1. orthorhombic Rb₂CuVS₄ (rubidium copper vanadium sulfide) [Fddd, #70]: DFT-r2SCAN mass density 3.19 g/cc, decomposition energy ΔEd (compound minus competing phases) -24 meV per atom, cohesive energy (E_coh) 3.95 eV/atom
2. Zn16Te4Se12Cl [R3m], no spin: r²SCAN+rVV10 mass density 5.36 g/cc, cohesive energy (E_coh) 2.80 eV/atom, density of states at the Fermi level 0.255 per eV per atom